Computed values

Within DFT-PBE, Al2B2N3Sb [Amm2] (at 8 GPa) is found to have a unit cell dimension a of 2.892 Å, a cell length b of 7.532 Å, a unit-cell parameter c of 9.703 Å, a mass density of 3.762 g/cm3, an average nearest-neighbor distance of 1.644 Å and a distance from antimony to the closest atom in its first coordination shell of 2.367 Å.